Computed values

GaP (F-43m) with a substitutional cadmium concentration of 1.5×10²¹ cm⁻³ (6.25% of the gallium sublattice), neutral dopants in a periodic supercell, undoped r2SCAN lattice parameters, without SOC by r2SCAN (remark: the same calculation in HSE06 missed its lab check) -> optical effective mass of the undoped host at the same hole concentration in the rigid-band approximation 0.483 m₀, unscreened intraband plasma energy ħω_p of the dopant-free host with the Fermi level rigidly shifted to the same hole density 2.10 eV
diamond cubic Si [#227], complex formed by a substitutional S impurity and a substitutional Sb impurity (S(Si)–Sb(Si)), charge 0, spin 1/2, about C3v symmetry, nucleus: Si with 1 S at 2.31 Å and 3 Si at 2.33 to 2.35 Å, with the most spin, mean of 3 alike by r²SCAN on HSE06 geometries (remark: the cell is far too small for this state; the isotropic part lacks core polarization) -> isotropic ²⁹Si hyperfine parameter A_iso -33.6 MHz, A_dip(²⁹Si) (A∥ = A_iso + 2A_dip) -9.46 MHz